LiMnSb (space group F-43m) by r2SCAN+rVV10 -> formation energy per atom -0.32 eV atom⁻¹
Lu6Co6Ni16Al (space group Fm-3m) by DFT-r2SCAN -> formation energy per atom -0.34 eV atom⁻¹
κ-Ga2O3 by DFT-r2SCAN -> formation energy per atom -2.07 eV atom⁻¹; vs experiment: Ga2O3 (C2/m): formation enthalpy = -1079 kJ/mol
Nb9Se (space group Cmcm) by DFT-r2SCAN -> formation energy per atom -0.14 eV atom⁻¹
Fe4CoNi2Ir (space group P4/mmm) by DFT-r2SCAN -> formation energy per atom -0.09 eV atom⁻¹
BaSrCl4 (space group P-6) by r2SCAN+rVV10 -> formation energy per atom -2.98 eV atom⁻¹
Ni3TeI5 (space group P31m) by DFT-r2SCAN -> formation energy per atom -0.23 eV atom⁻¹
Si2O3(SO4) (space group I-4c2) by DFT-HSE06 -> formation energy per atom -2.20 eV atom⁻¹
YAlF6 (space group Fm-3m) by DFT-PBE -> formation energy per atom -3.83 eV atom⁻¹
UHfTa2C4 (space group R-3m) by DFT-PBE -> formation energy per atom -0.65 eV atom⁻¹
LiNiZn2 (space group Fm-3m) by DFT-r2SCAN -> formation energy per atom -0.23 eV atom⁻¹
LuAlO3 (space group R3c) by DFT-PBE -> formation energy per atom -3.21 eV atom⁻¹
Th3Pd3As4 (space group I-43d) by r2SCAN+rVV10 -> formation energy per atom -1.24 eV atom⁻¹
Rb2MnCl5 (space group P4/mmm) by r2SCAN+U+rVV10 -> formation energy per atom -1.81 eV atom⁻¹
Li2BeH4 (space group I4_1/a) by DFT-r2SCAN -> formation energy per atom -0.32 eV atom⁻¹
UTaO5 (space group Pma2) by r2SCAN+rVV10 -> formation energy per atom -3.33 eV atom⁻¹
Rb2KCoF6 (space group P4/m) by r2SCAN+U -> formation energy per atom -2.75 eV atom⁻¹
Na4CuO4 (space group Cmcm) by DFT-r2SCAN -> formation energy per atom -1.09 eV atom⁻¹
Li5CuS3 (space group Imm2) by DFT-HSE06 -> formation energy per atom -1.27 eV atom⁻¹
ZrGeTe (space group P4/nmm) by DFT-r2SCAN -> formation energy per atom -0.89 eV atom⁻¹
CoRhAs (space group Pnma) by DFT-PBE -> formation energy per atom -0.29 eV atom⁻¹
Ti8NbC (space group R-3m) by DFT-r2SCAN -> formation energy per atom -0.15 eV atom⁻¹
RbNaTiO3 (space group C2/c) by DFT-r2SCAN -> formation energy per atom -2.67 eV atom⁻¹
YBi2O4Cl (space group P4/mmm) by r2SCAN+rVV10 -> formation energy per atom -2.31 eV atom⁻¹